Simulation summary

## Y5Pd4Ga (P4/mmm), neutral gallium vacancy (VGa), pure-element reservoirs, 40-atom supercell
r²SCAN+rVV10 results
defect formation energy: 1.7 eV

## ScCoGe (P-62m), (10-10) surface, 5.5 Å film
HSE06 results
calculated electronic band gap: 0.0 eV

## LuSbI6 (C2)
MACE-MPA-0+D3(BJ) (machine-learned potential) results
atomic volume: 41 Å³/atom

## magnesium sesquicarbide (Mg2C3) (C2/m), (100) slab, film 18.6 angstroms in thickness
HSE06 results
average nearest-neighbor distance: 1.687 Å
height difference between the highest and lowest nuclei in the film: 18.30 Å
closest atom–atom distance: 1.315 Å

## orthorhombic copper germanate
SOGGA results
magnetic moment per atom: 0.2 μ_B/atom

## LaNi2In (P63/mmc), substitutional yttrium impurity at the lanthanum site (YLa), 1 out of 8
r²SCAN+SOC results
remark: doubtful: it includes the strain energy of another functional's geometry
energy of substitution: 0.0 eV

## LaY4Ag (P4/mmm), substitutional cadmium impurity at the silver site (CdAg), 1 out of 4
r2SCAN results
density of states within about 0.4 eV of the Fermi energy: 1.401 states/eV per atom

## Ti2PdNi2 (P4/mbm), (100) slab, film 6.7 angstroms in thickness
PBEsol results
workfunction: 4.0 eV

## CaTi2O4 (Cmcm), substitutional tellurium impurity at the titanium site (TeTi), 1 out of 12
r²SCAN+rVV10 results
density of states within about 0.4 eV of the Fermi energy: 0.353 states/eV per atom

## CoNiAgCu (Pmm2), Cd substituting for Ag, 1 in 8
r²SCAN+rVV10 results
density of states within about 0.4 eV of the Fermi energy: 0.657 states/eV per atom
spin polarization near the Fermi level: -52.27 %
net spin magnetisation per cell: 19.65 Bohr magnetons
maximum local spin moment: 2.061 Bohr magnetons

## LaRhCuZn (R3m), (11-20) slab, film 6.4 angstroms in thickness
r2SCAN results
E_surf: 1.2 J/m²

## Ag8Sb (I4/mmm), (100) slab, film 8.7 angstroms in thickness
WC results
remark: doubtful
workfunction: 4.2 eV

## Sn3Ge2Si7 (Cm), Ga substituting for Ge (next to 4 Si), 1 in 6
r2SCAN results
density of states within about 0.4 eV of the Fermi energy: 0.074 states/eV per atom

## Mn8Os2SiGe (C2/m)
r2SCAN results
remark: doubtful: the cell and its end members may not have kept one structure
energy of mixing ΔE_mix (reference states: Mn4OsGe and Mn4OsSi, both in space group Cmmm): 2.125 meV/atom

## Sr4Au2N (I4/mmm), (100) surface, 12.6 Å film
HSE06 results
remark: doubtful: it includes the strain energy of another functional's geometry
E_surf: 0.4 J/m²

## ScAgGa (P31m), substitutional copper impurity at the silver site (CuAg) (next to 3 Ga and 6 Sc), 1 out of 9
r2SCAN results
density of states within about 0.4 eV of the Fermi energy: 0.423 states/eV per atom

## YInSe3 (R3c), (11-20) surface, 10.6 Å film
HSE06 results
calculated direct gap Eg,dir: 2.053 eV

## LaAgZn2 (Fm-3m), neutral lanthanum vacancy (VLa), 32-atom supercell
r2SCAN results
mean radial shift ⟨Δr⟩ of the defect's first neighbours (negative if inward): -0.651 Å
maximum host-atom displacement: 0.651 Å

## cobalt phosphoselenide (CoPSe) (Pca21), substitutional silicon impurity at the phosphorus site (SiP), 1 out of 8
r2SCAN results
cell parameter a: 5.588 Å
unit-cell edge length b: 5.624 Å
cell parameter along the c axis: 5.576 Å
average of the 4 shortest interatomic distances from the doping site: 2.314 Å
change in cell volume per atom: 0.553 %

## Ca2AgGa3Ge4 (P-4m2)
PBEsol results
cell parameter a: 4.500 Å
cell parameter along the c axis: 10.08 Å

## LiNbO3-type MgTiO3 (R3c), Ir substituting for Mg, 1 in 8
r²SCAN+rVV10 results
remark: doubtful: it includes the strain energy of another functional's geometry
energy of substitution: 7.1 eV

## TlFeBr3 (Pnma), (001) slab, film 22.6 angstroms in thickness
r²SCAN+rVV10 results
VBM depth below vacuum: 5.0 eV

## Pd3AuZn (C2/c), (001) surface, 4.5 Å film
PBEsol results
workfunction: 5.2 eV

## BaHfAs2 (R-3m), (11-20) surface, 8.0 Å film
PBEsol results
E_surf: 0.8 J/m²

## TaW4Mo3 (Pmmm), substitutional chromium impurity at the molybdenum site (CrMo) (site 1 of 2), 1 out of 12
PBEsol results
energy of substitution: 0.4 eV

## Cs2PdSb2 (Cmcm), (010) surface, 7.5 Å film
HLE17 results
EA: 1.8 eV

## Sr3Ca3As4P2 (P-62m), substitutional silicon impurity at the phosphorus site (SiP), 1 out of 6
HSE06 results
remark: doubtful
calculated HOMO-LUMO gap: 0.131 eV
net spin magnetisation per cell: 1 Bohr magnetons

## CsLaTe2 (R-3m), substitutional sulfur impurity at the tellurium site (STe), 1 out of 14
DD-r²SCANH results
calculated maximum gap around the Fermi energy: 2.995 eV
calculated HOMO-LUMO gap: 2.995 eV

## Na2BaSiSe4 (I-42m)
r2SCAN results
CBM effective mass: 0.45 mₑ

## CaSn2Bi2 (Cmcm), neutral bismuth self-interstitial (Bi_i), pure-element reservoirs, 30-atom supercell
r²SCAN+D3(BJ) results
remark: doubtful: it includes the strain energy of another functional's geometry
defect formation energy: 0.4 eV

## Ti3Ta (Imm2), (100) surface, 7.0 Å film
HSE06 results
calculated electronic band gap: 0.0 eV
measured: bulk Ti3Ta (phase not stated): band gap 0 eV (a metal, no gap)

## Mg3Cd2ZnS6 (P3m1), neutral interstitial hydrogen atom (H_i), pure-element reservoirs, 48-atom supercell
HSE06 results
remark: doubtful: it includes the strain energy of another functional's geometry
defect formation energy: 2.5 eV